## F on O's site in a stack of amorphous ZrO2 between TiN(001) electrodes, 2.0 Å from the electrode's outer plane at interface 1, at a site bonded to 1 Ti + 3 Zr, 8.6×10¹³ per cm²
HSE06 results
remark: one site in one model; includes another atom's leaving its site; includes a wider rearrangement of the stack; the oxide holds a little charge at the Fermi level; only its sign was checked against measurements
electron Schottky barrier shift (positive if the effective work function rises): -0.15 eV